DFT results

crystal & case & method & remark & ΔE_diss(0 K) [eV] \\
\hline
gas-phase fragmentation of the LaCl2(NiPr2)⁻ anion to LaCl2⁻ and neutral NiPr2 & - & ωB97M-V//ωB97X-D3(BJ) & not checked against measurements & 3.39 \\
gas-phase dissociation NiH(iPr-amd)⁻ → Ni(iPr-amd) + H⁻ & iPr-amd: N,N'-diisopropylacetamidinato & ωB97M-V//ωB97X-D3(BJ) & not checked against measurements & 2.95 \\
gas-phase dissociation GaMe3(thf)⁻ (in loosely held pieces) → GaMe2(thf) + CH3⁻ & thf: tetrahydrofuran & ωB97M-V//ωB97X-D3(BJ) & not checked against measurements; the ion is at best metastable; a dipole-bound anion wouldn't show in this basis & 2.78 \\
gas-phase dissociation AlMe2(PH3)⁻ (in loosely held pieces) → AlMe(PH3)⁻ + CH3 & - & ωB97M-V//ωB97X-D3(BJ) & not checked against measurements & 2.82 \\
gas-phase dissociation TePh2⁺ → TePh⁺ + Ph & - & ωB97M-V//ωB97X-D3(BJ) & not checked against measurements & 3.30 \\
gas-phase dissociation NbF5(py)⁻ → NbF5⁻ + pyridine & py: pyridine & ωB97M-V//ωB97X-D3(BJ) & not checked against measurements & 0.73 \\
gas-phase dissociation PtF(acac)⁻ → Pt(acac)⁻ + F & acac: acetylacetonato & ωB97M-V//ωB97X-D3(BJ) & not checked against measurements & 5.21 \\
rearranged MoCl5(NiPr2)⁺ → MoCl4(NiPr2)⁺ + Cl (gas phase) & - & ωB97M-V//ωB97X-D3(BJ) & not checked against measurements; the ion is at best metastable & 0.92 \\
gas-phase dissociation MnCp(CO)(CNMe)⁻ → Mn(CO)(CNMe) + Cp⁻ & CNMe: methyl isocyanide & ωB97M-V//ωB97X-D3(BJ) & not checked against measurements; spin-contaminated & 2.79 \\
gas-phase dissociation TeH(NEt2)⁺ → Te(NEt2)⁺ + H & - & ωB97M-V//ωB97X-D3(BJ) & not checked against measurements; a ground state's spin is unsure; spin-contaminated; the ion is at best metastable & 2.51 \\
the gas-phase dissociation Mo(CO)4(py)⁻ → Mo(CO)3(py)⁻ + CO & py: pyridine & ωB97M-V//ωB97X-D3(BJ) & not checked against measurements & 1.09 \\
gas-phase dissociation MnEt(CO)5⁻ → Mn(CO)5 + C2H5⁻ & - & ωB97M-V//ωB97X-D3(BJ) & not checked against measurements & 2.46 \\
the gas-phase dissociation PdCl2(tmeda)⁺ → PdCl(tmeda) + Cl⁺ & tmeda: tetramethylethylenediamine & ωB97M-V//ωB97X-D3(BJ) & not checked against measurements & 8.10 \\
loss of H⁻ from gaseous AsH2(NiPr2)⁻ to give AsH(NiPr2) & - & ωB97M-V//ωB97X-D3(BJ) & not checked against measurements; the ion is at best metastable & 1.36 \\
gas-phase dissociation LaCp2(SiH3)⁺ (rearranged) → LaCp2 + SiH3⁺ & - & ωB97M-V//ωB97X-D3(BJ) & not checked against measurements & 3.90 \\
gas-phase dissociation AlMe(NMe2)2⁺ → AlMe(NMe2) + NMe2⁺ (rearranged) & - & ωB97M-V//ωB97X-D3(BJ) & not checked against measurements & 2.23 \\
gas-phase dissociation Ti(NMe2)3(OSiH3)⁺ → Ti(NMe2)2(OSiH3)⁺ + NMe2 & - & ωB97M-V//ωB97X-D3(BJ) & not checked against measurements & 2.35 \\
the gas-phase dissociation S(NEt2)2⁻ (in loosely held pieces) → S(NEt2) + NEt2⁻ & - & ωB97M-V//ωB97X-D3(BJ) & not checked against measurements; the ion is at best metastable & 0.98 \\
gas-phase dissociation VEt3(OH)⁺ → VEt3 + OH⁺ & - & ωB97M-V//ωB97X-D3(BJ) & not checked against measurements & 10.33 \\
cation fragmentation GaH2(NiPr2)⁺ → GaH2 + rearranged NiPr2⁺ in vacuo & - & ωB97M-V//ωB97X-D3(BJ) & not checked against measurements & 0.53 \\
gas-phase dissociation S(OH)(OtBu)⁻ (rearranged) → S(OH) + OtBu⁻ & - & ωB97M-V//ωB97X-D3(BJ) & not checked against measurements & 2.28 \\
gas-phase dissociation NbF4(OiPr)⁻ → NbF4 + OiPr⁻ & - & ωB97M-V//ωB97X-D3(BJ) & not checked against measurements & 3.80 \\
the gas-phase dissociation Si(OMe)3(acac)⁺ → Si(OMe)3⁺ + acac & acac: acetylacetonato & ωB97M-V//ωB97X-D3(BJ) & not checked against measurements & 2.39 \\
the gas-phase dissociation Co(CO)2(NO)(NH3)⁻ (in loosely held pieces) → Co(CO)2(NH3) + NO⁻ & - & ωB97M-V//ωB97X-D3(BJ) & not checked against measurements; unsure, as CCSD(T) disagrees; spin-contaminated & 2.52 \\
gas-phase dissociation SeMe(OSiMe3)⁺ → SeMe⁺ + OSiMe3 & - & ωB97M-V//ωB97X-D3(BJ) & not checked against measurements & 3.90 \\
loss of C2H4⁺ from gaseous Cr(C2H4)(CO)4⁺ to leave neutral Cr(CO)4 & - & ωB97M-V//ωB97X-D3(BJ) & not checked against measurements; far from the other functionals; the double hybrid and the other functionals disagree; a ground state's spin is unsure & 4.60 \\
gas-phase dissociation Zn(dmae)⁺ → Zn + dmae⁺ (rearranged) & dmae: 2-dimethylaminoethoxo & ωB97M-V//ωB97X-D3(BJ) & not checked against measurements; the ion is at best metastable & -0.26 \\
gas-phase dissociation AsCl2(hmds)⁺ → AsCl(hmds) + Cl⁺ & hmds: bis(trimethylsilyl)amido & ωB97M-V//ωB97X-D3(BJ) & not checked against measurements & 7.62 \\
gas-phase dissociation WO2(OtBu)2⁻ → WO(OtBu)2⁻ + O & - & ωB97M-V//ωB97X-D3(BJ) & not checked against measurements & 7.18 \\
gas-phase dissociation Nb(O)HEt2⁻ (rearranged) → Nb(O)Et2⁻ (rearranged) + H & - & ωB97M-V//ωB97X-D3(BJ) & not checked against measurements; a ground state's spin is unsure & 3.15 \\
the gas-phase dissociation ScCp2H⁺ (rearranged) → ScCpH + Cp⁺ & - & ωB97M-V//ωB97X-D3(BJ) & not checked against measurements & 5.67 \\
gas-phase dissociation Pt(NH2)(acac)⁻ → Pt(acac)⁻ + NH2 & acac: acetylacetonato & ωB97M-V//ωB97X-D3(BJ) & not checked against measurements & 3.52 \\